DFT results

zincblende Si0.5Ge0.5, Pd_Si center, an ordered alloy, charge -1, spin 1/2, about C1 symmetry, nucleus: Ge with 4 Si at 2.40 Å, 5.96 Å from the atom with the most spin; HSE (remark: not the lowest state that a search found; the ground state is unsure; sensitive to the k-mesh; the isotropic part lacks core polarization); principal ⁷³Ge hyperfine value (smallest in size) -13.1 MHz; principal ⁷³Ge hyperfine value (middle in size) -13.4 MHz; principal ⁷³Ge hyperfine value (largest in size) -17.8 MHz
rutile GeO2 (P42/mnm), Fe on Ge's site, charge -1, spin 5/2, about D2h symmetry, nucleus: Ge with 6 O at 1.84 to 1.93 Å, 2.87 Å from the atom with the most spin, mean of 2 alike; HSE (remark: the isotropic part lacks core polarization); principal ⁷³Ge hyperfine value (smallest in size) -0.60 MHz; principal ⁷³Ge hyperfine value (middle in size) -0.67 MHz; principal ⁷³Ge hyperfine value (largest in size) -0.99 MHz
Ge, Au_Ge center, at the measured lattice, charge 0, spin 1/2, about Cs symmetry, nucleus: Ge with 3 Ge at 2.41 to 2.47 Å and 1 Au at 2.48 Å, 3.89 Å from the atom with the most spin; HSE (remark: sensitive to the k-mesh; rough, as it's sensitive to the k-mesh; the isotropic part lacks core polarization); principal ⁷³Ge hyperfine value (smallest in size) 4.40 MHz; principal ⁷³Ge hyperfine value (middle in size) 5.09 MHz; principal ⁷³Ge hyperfine value (largest in size) 7.73 MHz
monoclinic O2Zr, Sr_Zr–Ge_Zr complex, charge -1, spin 1/2, about C1 symmetry, nucleus: Ge with 6 O at 1.85 to 2.05 Å, part of the defect, 2.92 Å from the atom with the most spin; HSE (remark: this charge is never the stable one; the isotropic part lacks core polarization); principal ⁷³Ge hyperfine value (smallest in size) 6.87 MHz; principal ⁷³Ge hyperfine value (middle in size) 7.03 MHz; principal ⁷³Ge hyperfine value (largest in size) 7.57 MHz
alpha-Al2O3, Ge_Al–Ga_Al complex, charge 0, spin 1/2, about C3 symmetry, nucleus: Ge with 6 O at 1.97 to 2.12 Å, part of the defect and with the most spin; HSE (remark: this charge is never the stable one; the isotropic part lacks core polarization); principal ⁷³Ge hyperfine value (smallest in size) -1643 MHz; principal ⁷³Ge hyperfine value (middle in size) -1643 MHz; principal ⁷³Ge hyperfine value (largest in size) -1645 MHz